Simulation summary

HSE06 predicts that a (10-11) slab of Na4BaAs2 in R-3m, rhombohedral (12.8 Å film) has an electron affinity (EA) of 1.77 eV. MVS predicts that a sheet of TeSe2 in C2/m (4 layers) has an electron affinity (EA) of 3.98 eV. SG4 gives a (010) slab of MgZn3S4 in Cm, monoclinic (9.6 Å film) an electron affinity (EA) of 3.34 eV. r2SCAN gives a (11-20) slab of Ga5N2P2Sb in R3m, rhombohedral (7.3 Å film) an electron affinity (EA) of 4.32 eV. HSE06 predicts that a sheet of Ge8Se3STe4 (remark: doubtful) has an electron affinity (EA) of 3.38 eV. r2SCAN predicts that a (100) slab of BeZnSn2As4 in I-4, tetragonal (5.7 Å film) has an electron affinity (EA) of 4.12 eV. r2SCAN predicts that a (11-20) slab of Sn2Si7C in R3m, rhombohedral (3.8 Å film) has an electron affinity (EA) of 4.66 eV. HSE06 predicts that a (010) slab of InAlTe3 in P21/c, monoclinic (12.2 Å film) has an electron affinity (EA) of 4.45 eV.